{"formula": "NbP", "sg": "I41md", "case": "free-standing 1.09 nm thick (112) film, 10 atomic layers, unlike faces with the top one Nb-terminated, with 3.4 F atoms/nm² adsorbed in an ordered layer on the top face, 300 K, current along [1-10]", "xc": "r²SCAN", "remark": "not checked against measurements; magnetic here, unlike the bulk, perhaps spuriously; functionals differ widely on its moments", "ballistic conductance per width [G₀/nm]": 2.76, "ballistic conductance per cross-sectional area [×10¹⁵ S/m²]": 0.196, "ratio to the bulk's ballistic conductance per area": 2.96, "ratio to the bulk's conductivity (at the same constant relaxation time)": 1.21, "share of the ballistic conductance in the majority spin channel [%]": 63, "ratio to the clean film's ballistic conductance (along the same crystal direction)": 1.13}
{"formula": "Al3Pd2", "sg": "P-3m1", "case": "unsupported (11-20) film with a thickness of 0.21 nm, made, 1 atom thick, at 300 K, current in the [0001] direction", "xc": "RPBE on rescaled r2SCAN geometries", "remark": "not checked against measurements", "ballistic conductance per width [G₀/nm]": 3.61, "ballistic conductance per cross-sectional area [×10¹⁵ S/m²]": 1.31, "ratio to the bulk's ballistic conductance per area": 2.87, "ratio to the bulk's conductivity (at the same constant relaxation time)": 2.76}
{"formula": "ScAl2", "sg": "Fd-3m", "case": "unsupported (111) film with a thickness of 1.09 nm, made, atomic layers: 9, termination: Al on Sc (both faces), unrelaxed first interlayer spacing: 1.64 Å, temperature: 300 K, current direction: [10-1]", "xc": "r²SCAN", "remark": "not checked against measurements", "ballistic conductance per width [G₀/nm]": 7.64, "ballistic conductance per cross-sectional area [×10¹⁵ S/m²]": 0.543, "ratio to the bulk's ballistic conductance per area": 0.997, "ratio to the bulk's conductivity (at the same constant relaxation time)": 0.963}
{"formula": "tantalum monophosphide", "sg": "I4_1md", "case": "unsupported (001) film with a thickness of 1.14 nm, made, asymmetric slab of 8 atomic layers, ordered N adlayer (9 atoms/nm²) on the Ta-terminated top surface, 300 K, transport along the higher-conductivity in-plane <100> direction", "xc": "RPBE on rescaled r2SCAN geometries", "remark": "not checked against measurements", "ballistic conductance per width (Fermi level shifted by -0.2 eV) [G₀/nm]": 8.08, "ballistic conductance per width (Fermi level shifted by -0.1 eV) [G₀/nm]": 7.46, "ballistic conductance per width (Fermi level shifted by +0.1 eV) [G₀/nm]": 4.27, "ballistic conductance per width (Fermi level shifted by +0.2 eV) [G₀/nm]": 3.60}
{"formula": "palladium monosilicide", "sg": "Pnma", "case": "unsupported (010) film with a thickness of 0.52 nm, made, 3-layer slab at 300 K, current in the [100] direction", "xc": "PBEsol + non-self-consistent spin-orbit coupling on rescaled r2SCAN geometries", "remark": "not checked against measurements", "ballistic conductance per width (Fermi level shifted by -0.2 eV) [G₀/nm]": 2.05, "ballistic conductance per width (Fermi level shifted by -0.1 eV) [G₀/nm]": 2.23, "ballistic conductance per width (Fermi level shifted by +0.1 eV) [G₀/nm]": 2.71, "ballistic conductance per width (Fermi level shifted by +0.2 eV) [G₀/nm]": 3.31}
{"formula": "gold dialuminide", "sg": "Fm-3m", "case": "unsupported (110) film with a thickness of 2.97 nm, made, 14-layer slab at 300 K, current in the [1-10] direction", "xc": "PBEsol on rescaled r2SCAN geometries", "remark": "not checked against measurements", "ballistic conductance per width (Fermi level shifted by -0.2 eV) [G₀/nm]": 25.1, "ballistic conductance per width (Fermi level shifted by -0.1 eV) [G₀/nm]": 25.3, "ballistic conductance per width (Fermi level shifted by +0.1 eV) [G₀/nm]": 24.2, "ballistic conductance per width (Fermi level shifted by +0.2 eV) [G₀/nm]": 22.9}
{"formula": "dinickel silicide", "sg": "Pnma", "case": "unsupported (001) film with a thickness of 1.05 nm, made, atomic layers: 18, termination: Ni on Si (both faces), unrelaxed first interlayer spacing: 0.64 Å, temperature: 300 K, current direction: [100]", "xc": "r²SCAN", "remark": "not checked against measurements", "ballistic conductance per width (Fermi level shifted by -0.2 eV) [G₀/nm]": 5.98, "ballistic conductance per width (Fermi level shifted by -0.1 eV) [G₀/nm]": 6.95, "ballistic conductance per width (Fermi level shifted by +0.1 eV) [G₀/nm]": 6.44, "ballistic conductance per width (Fermi level shifted by +0.2 eV) [G₀/nm]": 6.85}
{"formula": "Al3Pt2", "sg": "P-3m1", "case": "unsupported (01-12) film with a thickness of 1.48 nm, made, 21-layer slab at 300 K, current in the [2-1-10] direction", "xc": "PBEsol + non-self-consistent spin-orbit coupling on rescaled r2SCAN geometries", "remark": "not checked against measurements", "ballistic conductance per width [G₀/nm]": 9.47, "ballistic conductance per cross-sectional area [×10¹⁵ S/m²]": 0.497, "ratio to the bulk's ballistic conductance per area": 1.04, "ratio to the bulk's conductivity (at the same constant relaxation time)": 0.664}
{"formula": "TiN", "sg": "Fm-3m", "case": "free-standing 1.06 nm thick (100) film, 5 atomic layers, with 5.6 O atoms/nm² adsorbed in an ordered layer on the top face, 300 K, current along [001]", "xc": "PBEsol on rescaled r2SCAN geometries", "remark": "not checked against measurements; partly reconstructed from the ideal cut", "ballistic conductance per width [G₀/nm]": 11.8, "ballistic conductance per cross-sectional area [×10¹⁵ S/m²]": 0.866, "ratio to the bulk's ballistic conductance per area": 0.764, "ratio to the bulk's conductivity (at the same constant relaxation time)": 0.639, "ratio to the clean film's ballistic conductance (along the same crystal direction)": 0.725}
{"formula": "ruthenium monoaluminide", "sg": "Pm-3m", "case": "unsupported (111) film with a thickness of 1.12 nm, made, thickness 13 atomic layers, two Al-terminated surfaces, plus an ordered top-side O adlayer, areal density 6.5 at./nm², T = 300 K, I ∥ [1-21]", "xc": "RPBE on rescaled r2SCAN geometries", "remark": "not checked against measurements", "ballistic conductance per width (Fermi level shifted by -0.2 eV) [G₀/nm]": 9.73, "ballistic conductance per width (Fermi level shifted by -0.1 eV) [G₀/nm]": 8.95, "ballistic conductance per width (Fermi level shifted by +0.1 eV) [G₀/nm]": 6.28, "ballistic conductance per width (Fermi level shifted by +0.2 eV) [G₀/nm]": 6.13}
{"formula": "HfAl3", "sg": "I4/mmm", "case": "unsupported (112) film with a thickness of 1.17 nm, made, D0_22, 5 atomic layers thick, T = 300 K, transport along [1-10]", "xc": "PBEsol on rescaled r2SCAN geometries", "remark": "not checked against measurements", "ballistic conductance per width (Fermi level shifted by -0.2 eV) [G₀/nm]": 5.22, "ballistic conductance per width (Fermi level shifted by -0.1 eV) [G₀/nm]": 4.78, "ballistic conductance per width (Fermi level shifted by +0.1 eV) [G₀/nm]": 5.60, "ballistic conductance per width (Fermi level shifted by +0.2 eV) [G₀/nm]": 5.34}
{"formula": "Al3Ru2", "sg": "I4/mmm", "case": "unsupported (110) film with a thickness of 1.31 nm, made, 6-layer slab at 300 K, current in the [1-1-1] direction", "xc": "r²SCAN", "remark": "not checked against measurements", "ballistic conductance per width (Fermi level shifted by -0.2 eV) [G₀/nm]": 5.65, "ballistic conductance per width (Fermi level shifted by -0.1 eV) [G₀/nm]": 6.19, "ballistic conductance per width (Fermi level shifted by +0.1 eV) [G₀/nm]": 6.38, "ballistic conductance per width (Fermi level shifted by +0.2 eV) [G₀/nm]": 5.62}